{"compound": "fluorine incorporated in place of oxygen in the amorphous InGaZnO₄ network", "system": "where the host O had bonds of 1.89 Å to Ga, 2.02 Å to Zn and 2.18 Å to In", "method": "HSE", "remark": "a learned potential made the glass; not checked against measurements; one site in one model", "Fermi level, counted upwards from the conduction band minimum, at which the ion takes two electrons and parts into a neutral O vacancy and a distant ion (charge +1) [eV]": 0.81}